compound	system	theory	remark	spin-up minus spin-down s-electron count in the atomic PAW sphere [electrons]	atomic p spin population (PAW sphere) [electrons]
low-density a-InGaZnO4 model with ρ = 5.24 g·cm⁻³	O atom (neighbours Ga at 1.82 Å (which has 3 O), Ga at 1.87 Å (4 O), Zn at 1.93 Å (4 O); 2.93 Å from the defect) at an O vacancy (charge +1; the missing O was bonded to 2 In and 1 Ga; nearest metals In at 2.4 Å, In at 2.5 Å, Ga at 3.1 Å, Ga at 3.1 Å and In at 3.5 Å)	LAK on r2SCAN geometries	a learned potential made the glass; this form is never the stable one in HSE06	0.005	0.059